Simulation summary

Task: estimate the r²SCAN+rVV10 result for ZrW2S5Se (space group Cm) (at 1.5 GPa).
Answer: a 13.25 Å, lattice parameter b 3.323 Å, cell parameter along the c axis 8.451 Å, mass density 6.590 g/cm^3, mean nearest-neighbor separation 2.450 Å and shortest Zr–neighbor distance in the first coordination shell 2.459 Å

Q: What does DFT-r2SCAN give for Ti3GaC2 (space group P63/mmc)?
A: The a is 3.078 Å, the cell parameter along the c axis is 18.25 Å, the mass density is 5.263 g/cm^3 and the mean nearest-neighbor separation is 2.221 Å.

Task: estimate the r²SCAN+D3(BJ) result for HfSe₇TeW₃ (space group P3m1).
Answer: a 3.415 Å, cell parameter along the c axis 26.27 Å, mass density 8.829 g/cm^3 and mean nearest-neighbor separation 2.581 Å

Task: estimate the DFT-r2SCAN result for ordered Sn₀.₂Ge₀.₈ (space group R3m) (at a pressure of 3 GPa).
Answer: a 4.086 Å, cell parameter along the c axis 50.13 Å, mass density 5.624 g/cm^3, mean nearest-neighbor separation 2.471 Å, shortest Ge–neighbor distance in the first coordination shell 2.420 Å and longest Ge bond length in the first coordination shell 2.614 Å

Task: estimate the DFT-r2SCAN result for Ta2O5 (space group Cmmm) (+0.8% biaxial strain in the (010) plane).
Answer: a 3.869 Å, lattice parameter b 12.97 Å, cell parameter along the c axis 3.889 Å, mass density 7.520 g/cm^3, mean nearest-neighbor separation 1.940 Å and shortest Ta–neighbor distance in the first coordination shell 1.898 Å
Measurements on unstrained Ta2O5 (phase not stated) find a density of 8.2 g/cm³ (printed as specific gravity).

Q: What does DFT-r2SCAN give for Ga2O3 (space group R3m) (-1% biaxial strain in the (0001) plane)?
A: The a is 3.120 Å, the cell parameter along the c axis is 18.02 Å, the mass density is 6.148 g/cm^3, the mean nearest-neighbor separation is 1.936 Å, the shortest O–neighbor distance in the first coordination shell is 1.802 Å and the longest O bond length in the first coordination shell is 2.060 Å.
In the lab, unstrained Ga2O3 (corundum, R-3c) shows a density of 6.44 g/cm³ (calculated from unit cell).

Q: What does DFT-r2SCAN give for Sn5GeSi3C3 (space group Cm) (-1% biaxial strain in the (010) plane)?
A: The a is 6.605 Å, the lattice parameter b is 11.62 Å, the cell parameter along the c axis is 6.703 Å, the mass density is 5.374 g/cm^3, the mean nearest-neighbor separation is 2.217 Å and the shortest Si–neighbor distance in the first coordination shell is 2.315 Å.

Task: estimate the DFT-r2SCAN result for AcBiRb₂S₄ (space group P2/m) (at a pressure of 4 GPa).
Answer: a 7.269 Å, lattice parameter b 4.210 Å, cell parameter along the c axis 7.829 Å, mass density 5.359 g/cm^3, mean nearest-neighbor separation 2.951 Å and shortest Rb–neighbor distance in the first coordination shell 3.198 Å